CoH(PF₂) adsorbate on the Al/Co-terminated CoAl(110) facet by rev-vdW-DF2 (remark: some starts fell apart, so it may be short-lived) -> longest F-P bond length within the adsorbate 1.65 Å, Co-H bond length within the adsorbate 1.69 Å